Computed values

rocksalt-structured AlN with substitutional Y at a cation fraction of 8.33% (cell and ions relaxed to zero stress, single Al44Y4N48 SQS cell) was studied in DFT (LDA) (remark: the same calculation in r2SCAN+rVV10 missed its lab check), where its total energy relative to the wurtzite structure equals 227.2 meV per formula unit.
Within r²SCAN+rVV10, ZB AlN containing 4.17% yttrium (cation basis) (cell and ions relaxed to zero stress, single Al46Y2N48 SQS cell) (remark: not checked against measurements) is found to have a total energy relative to the wurtzite structure of 55.9 meV per formula unit.
zinc blende AlN with Mg on 25% of the cation sites and Mo on 8.33% of the cation sites (stress-free, one quasi-random Al32Mg12Mo4N48 cell) was studied in DFT-PBEsol (remark: not checked against measurements), where its total energy relative to the wurtzite structure equals 6.0 meV per formula unit.
rock salt GaN with Dy on 33.3% of the cation sites (stress-free, one quasi-random Ga32Dy16N48 cell) was studied in r²SCAN+rVV10 (remark: this method missed its lab check), where its total energy relative to the wurtzite structure equals 429.4 meV per formula unit.
zinc blende GaN with Y on 33.3% of the cation sites (stress-free, one quasi-random Ga32Y16N48 cell) was studied in DFT (LDA) (remark: not checked against measurements), where its total energy relative to the wurtzite structure equals 68.6 meV per formula unit.
Within r²SCAN+rVV10, cubic rocksalt (B1) AlN with zinc and silicon substituting 16.7% and 16.7% of the cations, respectively (cell and ions relaxed to zero stress, single Al32Zn8Si8N48 SQS cell) (remark: this method missed its lab check) is found to have a total energy relative to the wurtzite structure of 485.5 meV per formula unit.
AlN:Sc (4.17 cat%), layered hexagonal structure with the layers fixed flat (cell and ions relaxed to zero stress, single Al46Sc2N48 SQS cell) was studied in DFT (LDA) (remark: not checked against measurements), where its total energy relative to the wurtzite structure equals 157.0 meV per formula unit.
Within DFT (LDA), rock salt Al0.67Sc0.33N with Si on 12.5% of the cation sites and compensating vacancies on 4.17% of the cation sites (stress-free, one quasi-random Al24Sc16Si6N48 cell) (remark: the same calculation in r2SCAN+rVV10 missed its lab check) is found to have a total energy relative to the wurtzite structure of 56.8 meV per formula unit.
beryllium-doped cubic rocksalt GaN (12.5% of cation sites) with a compensating nitrogen deficiency of 4.17% of the N sites (cell and ions relaxed to zero stress, single Ga42Be6N46 SQS cell) was studied in DFT (LDA) (remark: the same calculation in r2SCAN+rVV10 missed its lab check), where its total energy relative to the wurtzite structure equals 773.2 meV per formula unit.
Within DFT-r2SCAN, layered hexagonal Al0.67Sc0.33N (layers constrained to be planar) doped with 12.5% Zn on the cation sublattice and charge-compensated by 4.17% vacancies on the N sublattice (cell and ions relaxed to zero stress, single Al26Sc16Zn6N46 SQS cell) (remark: not checked against measurements) is found to have a total energy relative to the wurtzite structure of 52.2 meV per formula unit.
layered hexagonal (held flat) AlN with Mg on 25% of the cation sites and Ta on 12.5% of the cation sites (stress-free, one quasi-random Al30Mg12Ta6N48 cell) was studied in DFT (LDA) (remark: not checked against measurements), where its total energy relative to the wurtzite structure equals 15.6 meV per formula unit.
zinc blende AlN with Yb on 25% of the cation sites (stress-free, one quasi-random Al36Yb12N48 cell) was studied in HSE06 on r²SCAN+rVV10 geometries (remark: not checked against measurements), where its total energy relative to the wurtzite structure equals 116.2 meV per formula unit.
layered hexagonal (held flat) Al0.67Sc0.33N with Gd on 4.17% of the cation sites (stress-free, one quasi-random Al30Sc16Gd2N48 cell) was studied in DFT (LDA) (remark: not checked against measurements), where its total energy relative to the wurtzite structure equals 53.8 meV per formula unit.
rocksalt-structured Al0.75Sc0.25N with substitutional Lu at a cation fraction of 8.33% (cell and ions relaxed to zero stress, single Al32Sc12Lu4N48 SQS cell) was studied in DFT (LDA) (remark: the same calculation in r2SCAN+rVV10 missed its lab check), where its total energy relative to the wurtzite structure equals 56.6 meV per formula unit.
cubic rocksalt (B1) AlN with magnesium and hafnium substituting 8.33% and 8.33% of the cations, respectively (cell and ions relaxed to zero stress, single Al40Mg4Hf4N48 SQS cell) was studied in DFT (LDA) (remark: the same calculation in r2SCAN+rVV10 missed its lab check), where its total energy relative to the wurtzite structure equals 114.1 meV per formula unit.
Within DFT-PBEsol, ZB AlN containing 12.5% scandium (cation basis) (cell and ions relaxed to zero stress, single Al42Sc6N48 SQS cell) (remark: not checked against measurements) is found to have a total energy relative to the wurtzite structure of 63.0 meV per formula unit.